r²SCAN predicts that tetragonal Co2Ti2GeTe [No. 115] has a compression modulus of 160 GPa.
r²SCAN+rVV10 predicts that trigonal PdBa2 [No. 164] has a compression modulus of 14 GPa.